[isotropic Eliashberg theory in PBEsol] lithium niobium silver boride Li2NbAgB4 (P-6m2, no. 187): isotropic Migdal–Eliashberg critical temperature = 0.0 K
[isotropic Eliashberg theory in PBEsol] zirconium telluride ZrTe4 (P4/mcc, no. 124): isotropic Migdal–Eliashberg critical temperature = 0.0 K